Computed values

## bare Ge(100)-p(2×2), buckled-dimer reconstruction, reaction SiH3* → SiH2* + H* (further dissociation; following SiH3(NiPr2) → SiH3* + NiPr2*; the grafted Si is bonded to one Ge of the surface), lateral cell area of 1.28 nm²
HSE06-D3(BJ)//r2SCAN+rVV10 results
remark: not checked against measurements; a lower path may exist; a spin crossing wasn't calculated; a state may be no true minimum; a structure isn't fully relaxed
reverse activation energy: 1.12 eV